Relaxed structures from a DFT study of the reaction Si-H + CH3OH → Si-OCH3 + H2 of one molecule with one Si-H bond in hydrogenated amorphous silicon carbide (SiC:H) with 42% H (modelled as Si40C44H60)

They can include metastable forms, forms that only their symmetry keeps from distorting, and reference structures, such as a clean host or a free molecule. Many lattices were held, and may come from another functional. Learned potentials proposed many of the starting structures, and made any amorphous part.

A cell of the film with the gas or its products, at a minimum along the reaction's path (45 C, 64 H, 1 O and 40 Si atoms), relaxed in r2SCAN+rVV10:
150
Lattice="11.5108 0.0147 0.3365 0.017 11.3964 0.351 0.337 0.3487 11.2962" pbc="T T T"
H 0.822 6.403 0.237
C 3.002 0.722 0.262
H 7.54 1.155 0.327
Si 1.23 1.386 0.409
H 6.778 7.959 0.497
H 9.082 6.114 0.567
C 4.521 3.549 0.674
C 8.151 0.412 0.889
Si 10.493 8.002 0.931
C 11.264 0.249 0.98
H 3.655 4.085 1.077
H 5.487 10.11 1.07
Si 9.724 1.404 1.201
H 7.094 5.281 1.368
H 5.154 3.232 1.508
C 9.584 6.494 1.467
H 10.335 5.733 1.733
Si 1.818 8.866 1.665
C 1.162 2.456 1.958
H 1.892 3.278 1.984
H 0.174 2.913 2.09
C 5.389 10.463 2.103
H 2.069 5.654 2.159
H 4.852 6.651 2.203
Si 3.708 11.379 2.228
Si 6.87 0.092 2.266
H 6.845 8.389 2.341
C 7.318 5.121 2.431
C 11.371 8.839 2.404
H 6.372 1.489 2.491
H 7.91 4.194 2.474
H 9.753 1.913 2.604
Si 2.462 7 2.659
H 8.432 8.929 2.741
Si 11.154 10.614 2.843
H 6.373 4.939 2.934
Si 8.436 6.573 2.897
C 2.901 9.816 2.89
C 4.332 7.163 3.028
H 3.893 2.217 3.055
C 7.626 8.255 3.095
C 3.479 1.22 3.249
Si 4.572 9.064 3.162
H 9.775 10.783 3.35
Si 1.627 1.411 3.509
H 11.542 4.882 3.778
C 0.779 11.107 3.988
C 1.384 7.665 4.147
H 3.967 0.83 4.151
H 4.263 4.79 4.164
Si 11.024 8.024 4.173
H 2.032 5.005 4.256
C 7.439 10.943 4.339
C 9.535 6.582 4.417
Si 1.951 9.633 4.459
H 8.473 11.258 4.485
H 0.714 3.338 4.604
Si 4.672 6.158 4.609
H 6.809 0.16 4.669
H 8.673 3.656 4.746
Si 7.075 9.131 4.691
H 6.609 4.753 4.856
Si 10.602 5.174 4.901
C 5.227 9.177 4.902
C 1.351 2.552 5.018
H 10.135 2.691 4.968
H 9.931 0.364 5.059
H 2.328 3.043 5.133
H 5.374 2.692 5.224
Si 1.75 6.145 5.155
C 9.628 3.606 5.288
C 6.425 5.74 5.294
H 4.96 8.207 5.351
H 4.702 0.236 5.745
C 10.744 9.096 5.743
Si 11.158 10.974 5.737
Si 8.13 6.51 5.763
C 3.357 6.551 6.01
H 4.243 3.74 6.113
C 4.955 2.918 6.215
C 7.72 8.247 6.245
H 6.123 5.471 6.318
Si 4.557 10.176 6.316
C 11.637 5.86 6.362
C 2.673 9.753 6.363
H 8.408 11.396 6.497
H 4.413 2.037 6.577
Si 0.746 2.075 6.747
H 3.61 5.826 6.8
Si 9.228 9.075 6.868
C 11.7 0.287 7.034
Si 11.55 7.717 6.955
Si 2.48 7.976 6.97
O 5.956 3.336 7.134
Si 9.344 3.715 7.122
C 8.578 5.456 7.339
H 6.456 2.555 7.424
C 8.63 10.822 7.4
H 5.547 7.059 7.488
H 8.37 2.715 7.646
H 1.903 4.532 7.618
Si 0.448 4.852 7.565
H 7.566 5.143 7.664
Si 6.539 8.136 7.703
C 5.649 9.772 7.836
Si 1.694 10.731 7.828
H 3.961 0.353 7.895
H 6.538 0.942 7.931
C 10.975 3.288 7.982
C 10.161 8 8.196
C 3.014 0.284 8.446
Si 7.047 10.932 8.4
Si 10.135 11.325 8.386
Si 2.321 2.035 8.564
H 4.405 3.546 8.624
Si 9.03 6.633 8.731
H 5.012 9.745 8.731
C 2.886 7.723 8.778
H 2.732 6.65 8.966
H 3.953 7.906 8.953
H 11.734 5.715 9.098
C 3.596 3.214 9.285
C 7.484 7.564 9.255
Si 10.578 9.356 9.405
C 0.811 9.989 9.372
C 10.075 0.81 9.641
H 3.034 4.105 9.604
Si 10.83 2.535 9.736
H 6.798 6.841 9.729
C 1.05 1.938 9.892
H 9.525 5.858 9.905
Si 1.858 8.632 10.058
C 7.398 10.564 10.176
H 5.695 1.849 10.425
H 4.955 10.926 10.422
H 11.653 6.922 10.455
Si 7.871 8.808 10.613
Si 3.512 11.139 10.572
H 6.534 10.93 10.732
Si 11.74 11.624 10.743
Si 4.4 2.482 10.834
C 0.674 7.492 10.881
Si 8.946 11.146 11.021
C 9.664 9.326 11.07
H 9.047 3.596 11.183
C 10.085 3.252 11.298
C 2.926 9.501 11.273
H 5.436 4.616 11.372
H 3.86 8.934 11.449
H 10.667 4.089 11.704

A cell of the film with the gas or its products, at a minimum along the reaction's path (45 C, 64 H, 1 O and 40 Si atoms), relaxed in r2SCAN+rVV10:
150
Lattice="11.5108 0.0147 0.3365 0.017 11.3964 0.351 0.337 0.3487 11.2962" pbc="T T T"
C 2.992 0.72 0.247
H 0.81 6.401 0.227
H 7.535 1.151 0.311
Si 1.22 1.386 0.398
H 6.767 7.954 0.484
H 9.053 6.116 0.557
C 4.501 3.554 0.651
C 8.142 0.406 0.874
Si 10.478 7.997 0.92
C 11.257 0.247 0.967
H 3.629 4.096 1.033
H 5.47 10.087 1.053
Si 9.712 1.399 1.191
H 7.039 5.269 1.403
H 5.12 3.246 1.499
C 9.563 6.49 1.455
H 10.312 5.724 1.712
Si 1.808 8.859 1.656
C 1.154 2.455 1.948
H 1.883 3.277 1.974
H 0.165 2.909 2.082
H 2.047 5.647 2.15
C 5.377 10.445 2.085
Si 6.854 0.086 2.245
H 4.839 6.632 2.206
Si 3.701 11.371 2.216
H 6.818 8.363 2.333
H 7.939 4.184 2.446
C 11.359 8.835 2.393
H 6.347 1.476 2.454
C 7.32 5.093 2.451
H 9.744 1.909 2.593
Si 2.447 6.991 2.651
H 8.403 8.913 2.72
Si 11.146 10.613 2.83
Si 8.423 6.561 2.892
C 2.89 9.808 2.88
H 3.891 2.213 3.027
H 6.409 4.867 2.998
C 4.316 7.144 3.03
C 7.603 8.238 3.085
C 3.477 1.218 3.231
Si 4.559 9.052 3.153
H 9.768 10.784 3.337
Si 1.627 1.408 3.497
H 11.54 4.898 3.761
C 0.772 11.106 3.975
H 3.979 0.843 4.132
C 1.37 7.662 4.139
H 4.254 4.76 4.197
H 2.023 5.005 4.247
Si 11.011 8.025 4.162
C 7.424 10.936 4.315
C 9.525 6.584 4.408
Si 1.941 9.63 4.449
H 8.457 11.256 4.46
H 6.787 0.163 4.626
H 0.744 3.355 4.594
Si 4.657 6.142 4.613
H 8.681 3.648 4.707
Si 7.06 9.132 4.675
H 6.584 4.728 4.929
Si 10.597 5.179 4.885
C 5.212 9.177 4.893
H 9.922 0.366 5.043
C 1.357 2.549 5.011
H 10.149 2.698 4.954
H 2.345 3.014 5.144
Si 1.737 6.142 5.147
C 9.629 3.611 5.261
C 6.409 5.742 5.31
H 4.945 8.21 5.348
O 6.372 2.398 5.443
H 4.664 0.253 5.729
Si 8.118 6.518 5.75
C 10.733 9.096 5.731
Si 11.148 10.974 5.722
H 4.62 3.373 5.782
H 7.116 2.064 5.969
C 3.341 6.541 6.008
C 7.708 8.253 6.233
H 6.097 5.555 6.349
Si 4.543 10.191 6.301
C 5.371 2.826 6.357
C 11.624 5.858 6.353
C 2.661 9.748 6.353
H 8.4 11.383 6.474
Si 0.73 2.071 6.731
H 3.581 5.804 6.792
H 4.89 1.979 6.86
Si 11.54 7.717 6.943
Si 9.217 9.077 6.856
C 11.69 0.284 7.02
Si 2.469 7.973 6.963
H 5.79 3.492 7.123
Si 9.324 3.717 7.091
C 8.567 5.46 7.326
C 8.621 10.823 7.387
H 5.522 7.087 7.487
H 8.285 2.746 7.564
H 1.869 4.526 7.632
Si 0.416 4.847 7.557
H 7.556 5.166 7.67
Si 6.526 8.156 7.691
C 5.641 9.793 7.821
Si 1.682 10.726 7.814
H 3.944 0.352 7.88
H 6.569 0.974 7.939
C 10.944 3.278 7.965
C 10.15 8.001 8.184
C 2.998 0.28 8.434
Si 7.039 10.955 8.392
Si 10.126 11.324 8.372
Si 2.304 2.029 8.547
H 4.386 3.542 8.589
Si 9.018 6.64 8.721
H 5.002 9.764 8.715
C 2.873 7.722 8.771
H 3.94 7.911 8.945
H 2.724 6.649 8.961
H 11.686 5.707 9.089
C 7.47 7.569 9.239
C 3.592 3.205 9.261
Si 10.566 9.355 9.394
C 0.799 9.987 9.36
C 10.065 0.807 9.628
H 3.038 4.102 9.576
Si 10.812 2.531 9.725
H 6.782 6.848 9.713
C 1.038 1.944 9.88
H 9.502 5.861 9.896
Si 1.844 8.63 10.049
C 7.388 10.563 10.165
H 5.692 1.847 10.416
H 11.64 6.918 10.444
H 4.942 10.922 10.407
Si 7.858 8.808 10.601
Si 3.5 11.135 10.558
H 6.528 10.935 10.723
Si 11.73 11.624 10.73
Si 4.394 2.474 10.822
C 0.66 7.488 10.871
Si 8.936 11.143 11.008
C 9.652 9.323 11.058
H 9.033 3.594 11.178
C 10.071 3.249 11.287
C 2.913 9.498 11.263
H 5.427 4.613 11.351
H 3.847 8.93 11.437
H 10.656 4.085 11.692

A cell of the film with the gas or its products, at a minimum along the reaction's path (45 C, 64 H, 1 O and 40 Si atoms), relaxed in r2SCAN+rVV10:
150
Lattice="11.5108 0.0147 0.3365 0.017 11.3964 0.351 0.337 0.3487 11.2962" pbc="T T T"
C 2.913 0.737 0.226
H 7.473 1.113 0.275
Si 1.145 1.404 0.382
C 4.101 3.726 0.52
H 3.149 4.269 0.541
H 9.06 6.092 0.528
H 6.786 7.809 0.488
C 11.195 0.254 0.949
C 8.084 0.388 0.862
Si 10.46 7.981 0.907
H 5.42 10.094 1.05
Si 9.645 1.396 1.166
H 7.058 5.277 1.313
C 9.545 6.474 1.436
H 4.437 3.575 1.55
Si 1.768 8.869 1.639
H 10.287 5.714 1.725
C 1.081 2.463 1.942
H 1.808 3.286 1.971
H 0.091 2.914 2.083
H 1.998 5.658 2.147
C 5.316 10.462 2.076
Si 6.798 0.095 2.233
H 4.787 6.656 2.194
Si 3.637 11.384 2.191
H 6.774 8.394 2.311
H 6.3 1.495 2.443
C 7.253 5.13 2.385
C 11.321 8.842 2.374
H 7.826 4.194 2.454
H 9.672 1.908 2.568
Si 2.398 7.002 2.642
H 8.362 8.939 2.704
Si 8.38 6.581 2.85
Si 11.092 10.617 2.812
H 6.292 4.973 2.866
C 2.834 9.823 2.867
H 3.834 2.211 3.044
C 4.264 7.157 3.025
C 7.561 8.26 3.059
Si 4.502 9.07 3.149
C 3.412 1.214 3.219
H 9.711 10.775 3.318
Si 1.56 1.413 3.485
H 11.573 5.026 3.695
C 0.707 11.112 3.966
H 3.894 0.814 4.12
C 1.323 7.674 4.13
Si 10.964 8.04 4.144
H 4.214 4.754 4.225
H 2.011 5.019 4.241
C 7.37 10.951 4.307
C 9.486 6.603 4.368
Si 1.886 9.641 4.437
H 8.796 3.673 4.52
H 8.399 11.278 4.459
H 6.73 0.157 4.634
H 0.799 3.404 4.612
Si 4.609 6.152 4.605
Si 7.013 9.139 4.662
H 6.558 4.78 4.769
Si 10.611 5.231 4.817
H 10.247 2.738 4.866
C 5.164 9.197 4.885
H 9.843 0.355 5.046
C 1.334 2.54 5.014
C 9.701 3.644 5.14
Si 1.708 6.155 5.138
H 2.352 2.923 5.188
C 6.378 5.746 5.248
H 4.894 8.229 5.339
H 7.171 2.857 5.38
Si 8.086 6.525 5.708
C 10.675 9.097 5.721
Si 11.078 10.971 5.711
H 4.639 0.268 5.78
C 3.306 6.559 6.002
C 7.656 8.245 6.211
H 6.081 5.459 6.27
C 11.594 5.867 6.331
C 2.612 9.76 6.335
Si 4.499 10.191 6.312
H 6.461 1.635 6.44
C 6.929 2.618 6.422
H 8.298 11.384 6.52
Si 0.657 2.052 6.714
H 6.196 3.347 6.791
H 3.543 5.819 6.784
Si 9.289 3.709 6.949
Si 11.499 7.723 6.925
Si 2.425 7.986 6.949
Si 9.158 9.069 6.854
C 11.618 0.268 7.01
C 8.549 5.446 7.248
O 8.088 2.601 7.25
C 8.536 10.799 7.413
Si 0.333 4.824 7.528
H 5.505 7.017 7.463
H 1.778 4.471 7.626
H 7.545 5.14 7.597
Si 6.481 8.111 7.675
C 5.576 9.735 7.831
Si 1.619 10.716 7.798
H 3.871 0.37 7.86
C 10.84 3.252 7.916
H 6.416 0.868 8.153
C 10.111 7.983 8.169
C 2.927 0.261 8.411
H 4.541 2.961 8.368
Si 10.051 11.306 8.37
Si 2.238 2.01 8.517
Si 6.964 10.885 8.456
Si 8.989 6.599 8.673
H 4.923 9.689 8.714
C 2.825 7.715 8.755
H 2.634 6.645 8.932
H 3.897 7.861 8.931
C 3.707 3.048 9.077
H 11.607 5.679 9.063
H 3.449 4.113 9.15
C 7.441 7.516 9.213
H 7.137 3.583 9.367
Si 10.522 9.337 9.382
C 0.751 9.978 9.351
C 9.997 0.781 9.627
Si 10.72 2.521 9.695
H 6.877 4.181 9.733
H 6.758 6.784 9.678
H 9.464 5.8 9.839
C 0.969 1.971 9.856
Si 1.814 8.633 10.037
C 7.332 10.461 10.212
H 11.631 6.908 10.434
H 4.897 11.007 10.385
Si 3.445 11.153 10.537
Si 7.84 8.721 10.608
H 5.686 1.922 10.691
Si 11.674 11.627 10.714
Si 4.313 2.499 10.806
H 6.467 10.828 10.763
C 0.647 7.478 10.864
Si 8.881 11.094 11.015
C 9.624 9.285 11.051
H 8.961 3.594 11.169
C 2.886 9.508 11.247
C 9.997 3.244 11.264
H 5.169 4.729 11.323
H 3.821 8.943 11.422
H 1.141 6.74 11.511
H 10.595 4.075 11.661

A cell of the film after the reaction, with the volatile product taken out (45 C, 62 H, 1 O and 40 Si atoms), relaxed in r2SCAN+rVV10:
148
Lattice="11.5108 0.0147 0.3365 0.017 11.3964 0.351 0.337 0.3487 11.2962" pbc="T T T"
C 2.923 0.743 0.222
H 7.475 1.107 0.278
Si 1.151 1.406 0.379
C 4.114 3.734 0.507
H 3.166 4.284 0.532
H 9.06 6.09 0.534
H 6.785 7.81 0.491
C 11.2 0.256 0.949
C 8.087 0.384 0.864
Si 10.46 7.98 0.908
H 5.423 10.093 1.051
Si 9.646 1.396 1.164
H 7.057 5.276 1.317
C 9.547 6.473 1.441
H 4.454 3.583 1.536
Si 1.768 8.871 1.639
H 10.289 5.713 1.73
C 1.086 2.465 1.939
H 1.815 3.287 1.969
H 0.097 2.917 2.079
H 1.997 5.66 2.147
C 5.318 10.461 2.077
Si 6.801 0.092 2.235
H 4.787 6.656 2.196
Si 3.641 11.386 2.19
H 6.774 8.393 2.313
H 6.303 1.493 2.443
C 7.253 5.129 2.389
C 11.321 8.844 2.375
H 7.825 4.193 2.459
H 9.675 1.913 2.565
Si 2.397 7.003 2.642
H 8.362 8.938 2.707
Si 11.093 10.619 2.812
H 6.291 4.972 2.87
Si 8.38 6.58 2.854
C 2.835 9.825 2.866
H 3.835 2.214 3.041
C 4.264 7.157 3.026
C 7.561 8.258 3.062
Si 4.503 9.071 3.15
C 3.414 1.217 3.218
H 9.712 10.781 3.317
Si 1.562 1.414 3.483
H 11.569 5.024 3.698
C 0.707 11.113 3.966
H 3.897 0.817 4.119
C 1.323 7.675 4.13
Si 10.963 8.04 4.146
H 4.212 4.755 4.225
H 2.009 5.02 4.241
C 7.371 10.948 4.309
C 9.483 6.601 4.374
Si 1.887 9.642 4.437
H 8.793 3.673 4.523
H 8.4 11.275 4.462
H 6.732 0.156 4.636
H 0.796 3.404 4.61
Si 4.607 6.151 4.606
Si 7.013 9.136 4.665
H 6.554 4.778 4.773
Si 10.608 5.229 4.821
H 10.242 2.736 4.872
C 5.164 9.196 4.887
H 9.843 0.355 5.046
C 1.333 2.541 5.013
C 9.696 3.643 5.145
Si 1.706 6.155 5.139
H 2.35 2.925 5.187
C 6.374 5.744 5.251
H 4.892 8.228 5.339
H 7.174 2.851 5.379
Si 8.081 6.521 5.714
C 10.674 9.097 5.722
Si 11.078 10.971 5.711
H 4.639 0.267 5.781
C 3.304 6.559 6.003
C 7.655 8.243 6.214
H 6.076 5.455 6.272
C 11.593 5.866 6.333
C 2.612 9.76 6.335
Si 4.499 10.19 6.313
H 6.458 1.631 6.438
C 6.925 2.615 6.42
H 8.298 11.383 6.521
Si 0.655 2.052 6.712
H 6.189 3.345 6.782
H 3.54 5.818 6.785
Si 11.499 7.723 6.926
Si 9.157 9.068 6.856
C 11.618 0.267 7.01
Si 9.282 3.704 6.955
Si 2.424 7.986 6.95
O 8.079 2.601 7.257
C 8.542 5.441 7.259
C 8.535 10.798 7.415
Si 0.329 4.823 7.529
H 5.503 7.017 7.464
H 1.775 4.47 7.627
H 7.539 5.132 7.613
Si 6.48 8.11 7.678
C 5.575 9.734 7.832
Si 1.619 10.716 7.797
H 3.871 0.372 7.857
C 10.837 3.25 7.916
H 6.413 0.865 8.152
C 10.11 7.981 8.169
C 2.928 0.263 8.409
H 4.537 2.965 8.356
Si 10.051 11.304 8.37
Si 2.237 2.012 8.513
Si 6.964 10.884 8.457
Si 8.988 6.599 8.678
H 4.922 9.689 8.715
C 2.825 7.714 8.756
H 2.633 6.645 8.933
H 3.897 7.859 8.931
C 3.705 3.053 9.069
H 3.445 4.118 9.14
H 11.604 5.676 9.065
C 7.44 7.515 9.217
Si 10.523 9.335 9.383
C 0.752 9.978 9.351
C 10 0.778 9.628
Si 10.72 2.518 9.693
H 6.76 6.78 9.681
H 9.463 5.803 9.846
C 0.97 1.972 9.855
Si 1.815 8.634 10.038
C 7.334 10.461 10.213
H 11.633 6.908 10.436
H 4.9 11.007 10.381
Si 3.448 11.155 10.534
Si 7.84 8.72 10.611
H 5.703 1.951 10.663
Si 11.677 11.626 10.714
Si 4.32 2.507 10.795
H 6.47 10.828 10.764
C 0.649 7.479 10.867
Si 8.883 11.091 11.016
C 9.624 9.282 11.051
H 8.946 3.58 11.155
C 2.887 9.512 11.246
C 9.987 3.242 11.258
H 5.187 4.727 11.304
H 3.823 8.947 11.424
H 1.143 6.741 11.514
H 10.573 4.08 11.654

A cell of the film after the reaction, with the volatile product taken out (45 C, 62 H, 1 O and 40 Si atoms), relaxed in r2SCAN+rVV10:
148
Lattice="11.5108 0.0147 0.3365 0.017 11.3964 0.351 0.337 0.3487 11.2962" pbc="T T T"
C 2.94 0.704 0.216
H 7.506 1.162 0.303
Si 1.178 1.373 0.381
H 10.407 3.681 0.421
H 3.076 4.28 0.404
C 4.031 3.745 0.462
H 9.012 6.111 0.518
H 6.714 7.959 0.452
C 11.224 0.227 0.941
C 8.107 0.404 0.854
Si 10.438 7.987 0.892
H 5.437 10.067 1.027
Si 9.69 1.378 1.182
H 6.998 5.293 1.335
C 9.52 6.479 1.42
H 4.308 3.644 1.516
Si 1.778 8.832 1.627
H 10.265 5.71 1.678
C 1.116 2.432 1.937
H 1.845 3.254 1.966
H 0.128 2.886 2.077
H 2.002 5.624 2.137
C 5.338 10.427 2.058
Si 6.81 0.077 2.219
H 4.803 6.608 2.197
Si 3.659 11.348 2.182
H 6.804 8.385 2.297
H 6.292 1.468 2.424
H 7.844 4.186 2.402
C 7.25 5.111 2.39
C 11.328 8.814 2.364
H 9.718 1.87 2.591
Si 2.413 6.965 2.632
H 8.389 8.911 2.72
Si 11.114 10.59 2.802
H 6.318 4.915 2.913
Si 8.379 6.558 2.855
C 2.852 9.786 2.851
H 3.861 2.177 3.025
C 4.282 7.113 3.026
C 7.574 8.241 3.061
Si 4.52 9.031 3.133
C 3.438 1.182 3.21
H 9.731 10.756 3.302
Si 1.587 1.383 3.48
H 11.504 4.874 3.735
C 0.731 11.083 3.952
H 3.929 0.787 4.107
C 1.333 7.643 4.113
Si 10.974 8.003 4.132
H 4.215 4.711 4.223
H 1.989 4.989 4.227
C 7.383 10.935 4.294
C 9.485 6.561 4.371
Si 1.9 9.608 4.422
H 8.419 11.245 4.433
H 6.762 0.157 4.625
H 0.73 3.342 4.574
Si 4.619 6.101 4.614
H 8.649 3.62 4.689
Si 7.018 9.125 4.654
H 6.576 4.699 4.828
H 10.12 2.674 4.945
Si 10.561 5.16 4.856
C 5.17 9.171 4.871
H 9.874 0.34 5.008
C 1.326 2.526 4.994
H 2.321 2.975 5.138
Si 1.701 6.127 5.125
C 9.597 3.587 5.244
C 6.385 5.675 5.29
H 4.905 8.203 5.325
Si 8.089 6.502 5.721
C 10.689 9.073 5.7
Si 11.099 10.952 5.694
H 4.634 0.248 5.762
C 3.303 6.523 5.994
C 7.664 8.232 6.201
H 6.083 5.398 6.314
C 11.59 5.842 6.329
C 2.614 9.73 6.32
Si 4.497 10.171 6.29
H 8.353 11.395 6.468
Si 0.681 2.049 6.709
H 3.531 5.785 6.78
Si 9.172 9.065 6.828
Si 11.502 7.705 6.917
Si 2.429 7.957 6.937
C 11.633 0.263 6.993
Si 9.299 3.732 7.059
C 8.572 5.481 7.29
C 8.567 10.806 7.363
Si 0.385 4.838 7.54
H 5.52 7.004 7.461
O 8.099 2.717 7.571
H 1.838 4.512 7.634
H 7.561 5.182 7.623
Si 6.487 8.108 7.663
H 3.886 0.336 7.845
H 6.386 0.886 7.825
C 5.583 9.725 7.799
Si 1.627 10.698 7.782
C 10.906 3.276 7.946
C 10.124 8.005 8.163
H 4.572 2.82 8.319
Si 6.965 10.921 8.346
Si 10.065 11.32 8.352
Si 2.267 1.98 8.505
H 6.49 3.383 8.693
Si 8.998 6.645 8.695
C 2.826 7.702 8.746
H 4.95 9.701 8.697
C 2.96 11.624 8.749
C 7.5 2.98 8.834
H 2.656 6.631 8.935
H 3.895 7.872 8.923
C 3.761 2.986 9.039
H 3.558 4.065 9.065
H 11.65 5.708 9.062
C 7.442 7.558 9.217
C 0.754 9.976 9.341
H 7.427 2.051 9.402
H 8.074 3.706 9.427
Si 10.521 9.357 9.375
C 10.035 0.807 9.61
Si 10.784 2.534 9.711
H 6.765 6.829 9.696
C 1.016 1.953 9.86
H 9.478 5.854 9.866
Si 1.804 8.619 10.023
C 7.345 10.568 10.13
H 11.604 6.907 10.415
H 4.906 10.951 10.373
Si 3.457 11.118 10.525
Si 7.815 8.809 10.572
H 6.488 10.929 10.701
Si 11.699 11.619 10.703
H 5.712 1.949 10.758
Si 4.317 2.482 10.799
C 0.62 7.477 10.845
C 9.607 9.319 11.04
Si 8.898 11.14 10.984
C 2.885 9.479 11.235
C 10.093 3.247 11.308
H 9.079 3.662 11.259
H 5.123 4.73 11.277
H 3.817 8.905 11.4
H 1.103 6.738 11.499

A cell of the film with the gas or its products, at a minimum along the reaction's path (45 C, 64 H, 1 O and 40 Si atoms), relaxed in r2SCAN+rVV10:
150
Lattice="11.5108 0.0147 0.3365 0.017 11.3964 0.351 0.337 0.3487 11.2962" pbc="T T T"
C 2.784 0.782 0.272
H 7.383 1.248 0.335
H 2.564 4.29 0.327
H 0.648 6.473 0.257
Si 1.029 1.451 0.435
H 10.392 3.72 0.472
C 3.581 3.904 0.461
H 6.591 8.042 0.492
H 8.848 6.202 0.571
C 7.982 0.495 0.894
Si 10.314 8.063 0.938
C 11.086 0.302 0.985
H 5.318 10.159 1.075
Si 9.564 1.468 1.222
H 3.802 3.9 1.534
H 6.811 5.426 1.461
C 9.381 6.563 1.461
H 10.115 5.78 1.707
Si 1.661 8.918 1.676
C 0.951 2.505 1.997
H 1.645 3.353 2.032
C 5.215 10.525 2.103
H 1.888 5.715 2.199
Si 3.531 11.437 2.228
Si 6.688 0.173 2.261
H 4.694 6.703 2.251
H 6.689 8.481 2.343
H 7.733 4.305 2.428
C 11.21 8.894 2.409
H 6.173 1.569 2.461
H 11.46 2.936 2.486
C 7.123 5.218 2.491
H 9.581 1.943 2.637
Si 2.299 7.056 2.685
H 8.274 9.013 2.765
Si 10.99 10.669 2.849
Si 8.261 6.657 2.912
C 2.734 9.874 2.901
H 3.724 2.282 3.037
H 6.232 4.989 3.067
C 4.169 7.208 3.077
C 7.46 8.344 3.108
C 3.313 1.285 3.241
Si 4.404 9.126 3.182
H 9.611 10.829 3.359
Si 1.462 1.467 3.527
H 11.427 5.034 3.758
C 0.614 11.166 3.997
H 3.816 0.91 4.141
C 1.219 7.735 4.165
Si 10.858 8.096 4.18
H 4.103 4.807 4.268
H 1.887 5.078 4.284
C 7.262 11.039 4.338
C 9.377 6.668 4.418
Si 1.784 9.694 4.471
H 8.297 11.355 4.475
H 0.647 3.442 4.631
H 6.637 0.258 4.668
H 8.589 3.721 4.659
Si 4.503 6.197 4.664
Si 6.904 9.225 4.699
H 10.058 2.784 4.933
Si 10.47 5.274 4.879
C 5.056 9.273 4.92
C 1.222 2.608 5.045
H 6.439 4.778 4.966
H 9.764 0.435 5.055
H 2.227 3.031 5.198
C 9.529 3.695 5.227
Si 1.591 6.218 5.177
C 6.259 5.785 5.364
H 4.791 8.306 5.377
C 10.575 9.165 5.747
Si 10.985 11.04 5.74
H 4.502 0.356 5.793
Si 7.977 6.595 5.765
C 3.19 6.616 6.045
C 7.55 8.329 6.248
Si 4.382 10.278 6.334
H 5.954 5.584 6.405
C 11.478 5.933 6.375
C 2.502 9.821 6.368
H 8.246 11.483 6.504
Si 0.567 2.13 6.754
H 3.418 5.878 6.831
Si 9.059 9.156 6.873
C 11.523 0.345 7.04
Si 9.182 3.782 7.05
Si 11.388 7.796 6.963
Si 2.316 8.049 6.987
C 8.448 5.541 7.316
H 8.123 2.8 7.417
C 8.459 10.904 7.405
H 5.367 7.159 7.502
Si 0.252 4.915 7.58
H 7.436 5.252 7.644
H 1.704 4.587 7.694
Si 6.37 8.227 7.71
C 5.481 9.863 7.845
Si 1.51 10.778 7.83
H 3.765 0.412 7.897
H 6.376 1.052 7.927
C 10.779 3.344 7.979
C 9.998 8.087 8.201
C 2.821 0.305 8.448
H 4.51 2.748 8.401
Si 6.872 11.039 8.404
Si 9.959 11.403 8.397
Si 2.151 2.059 8.55
Si 8.874 6.717 8.729
H 4.845 9.831 8.741
C 2.711 7.794 8.796
H 6.384 3.93 9.021
H 3.563 4.114 9.02
H 2.547 6.721 8.98
H 3.779 7.969 8.976
C 3.683 3.024 9.068
H 11.505 5.777 9.105
C 7.321 7.637 9.252
H 8.128 4.078 9.356
Si 10.399 9.434 9.421
C 0.632 10.057 9.388
C 9.909 0.892 9.653
C 7.185 3.691 9.736
H 6.649 6.905 9.734
H 7.265 2.601 9.813
Si 10.661 2.619 9.756
C 0.895 2.035 9.903
H 9.365 5.943 9.902
Si 1.685 8.702 10.074
C 7.23 10.646 10.178
H 4.785 11.078 10.437
H 11.491 6.983 10.464
Si 7.697 8.884 10.613
Si 3.329 11.207 10.577
H 6.368 11.002 10.743
Si 11.574 11.702 10.748
Si 4.099 2.601 10.881
C 0.501 7.557 10.895
H 5.521 2.149 11.009
O 6.984 4.326 10.989
Si 8.777 11.222 11.03
C 9.487 9.401 11.085
H 4.597 4.965 11.275
C 2.77 9.562 11.283
C 10.014 3.339 11.364
H 9.03 3.82 11.36
H 3.702 8.986 11.444
H 6.435 3.752 11.545
